alpha-Al2O3 (R-3c), vacancy of Al, charge +3, spin 2, about C1 symmetry, nucleus: O with 4 Al at 1.87 to 1.99 Å, 2.31 Å from the atom with the most spin by DD-PBE0 on HSE06 geometries (remark: a lower, rearranged state exists; the state is in doubt; the ground state is unsure) -> ¹⁷O hyperfine coupling (Axx + Ayy + Azz)/3 -7.49 MHz, ¹⁷O dipolar hyperfine coupling T (A∥ = a_iso + 2T) -5.44 MHz, ¹⁷O quadrupole coupling constant 2.98 MHz, ∫(ρ↑ − ρ↓) dV over the atom's Voronoi cell 0.121 electrons
AlN (wurtzite), B content 8.33% and Gd content 8.33% of cation sites, fully relaxed, single Al₄₀B₄Gd₄N₄₈ SQS by DFT-HSE06 -> static dielectric constant perpendicular to c at fixed strain 9.28, ε33^S (static) 10.72